Formula & Space group & System & Theory & Remark & Result \\
\hline
an isolated pair of neutral Be and S atoms & - & lowest electronic state found, relative to the separate atoms & scalar-relativistic ωB97M-V & not checked against measurements & energy relative to the separated atoms at R = 0.07 Å 8352.0 eV; energy relative to the separated atoms at R = 0.1 Å 4972.3 eV; energy relative to the separated atoms at R = 0.125 Å 3501.4 eV; energy relative to the separated atoms at R = 0.15 Å 2594.5 eV; energy relative to the separated atoms at R = 0.2 Å 1585.1 eV; energy relative to the separated atoms at R = 0.25 Å 1055.9 eV \\
solution-phase exchange [Ge(HO₂)(OH)₄]⁻ + H₂O₂ ⇄ [Ge(HO₂)₂(OH)₃]⁻ + H₂O (solvent: water) & - & ligand, in any protonation state: peroxide & r2SCAN-D4/SMD//B3LYP-D4 with no outer waters & not checked against measurements, and ωB97M-V/SMD's mean absolute error on binding constants is 8.1 log units & decimal logarithm of the equilibrium constant K at 25 °C 0.5 \\
freestanding Al₂O₃ thin film with (100) surfaces and 6 cation layers derived from the bulk θ structure (C2/m) & - & clean surfaces, biaxial strain ε = -2%, indices of the 11.8 × 2.9 × 5.6 Å bulk cell & HSE06 on r2SCAN+rVV10 geometries & not checked against measurements & surface energy per unit area (mean of both faces, relative to the equally strained crystal) 0.59 J m⁻²; energy relative to the bulk α (corundum, R-3c) phase without strain 162.9 meV per cation; energy of the equally strained crystal that it was cut from relative to the bulk α (corundum, R-3c) phase without strain 67.6 meV per cation; abs. face-to-face vacuum-level offset 0.00 eV \\
adsorbed CH₃N(CH₃)CH₂CHN(CH₃)CH₃ on Co(0001) & - & - & rev-vdW-DF2 & - & nearest surface Co distance from adsorbate N 2.10 Å; nearest surface Co distance from adsorbate C 2.08 Å; nearest surface Co distance from adsorbate H 1.80 Å; length of the longest C-N bond within the adsorbed species 1.49 Å; intramolecular C–H bond length of the adsorbed species 1.15 Å; length of the C–C bond in the adsorbed state 1.54 Å \\
oxygen vacancy (V_O) in amorphous indium gallium zinc oxide with In:Ga:Zn = 5:1:6 & - & - & HSE06 hybrid DFT & a learned potential made the glass; not checked against measurements & site-to-site standard deviation of the minimum single-hop vacancy migration barrier, q = +2 0.23 eV \\
gaseous AuI & - & name: gold monoiodide & ωB97X-D3(BJ) & - & Au–I distance 2.491 Å \\
gaseous CrO2Et2 & - & - & PBE0-D3(BJ) & - & magnitude of the dipole moment 3.30 D; HOMO level -8.21 eV; calculated E_LUMO − E_HOMO 5.07 eV; vibrational zero-point energy 357.7 kJ mol⁻¹; S° at T = 298 K 401 J/(mol K); harmonic ν̃ of the most intense IR band 1129 cm-1 \\
HZO (HfZrO₄) & Pc, monoclinic & carbon atom occupying an oxygen lattice site complexed with a hydrogen interstitial defect, polar orthorhombic phase, Hf and Zr in alternate (001) planes, charge -1, at a 4-fold site of O, C1 symmetry, local vibrational mode: the highest of 3, mainly a stretch of C-H & HSE06 at r2SCAN's lattice & - & harm. freq. 2987 cm-1 \\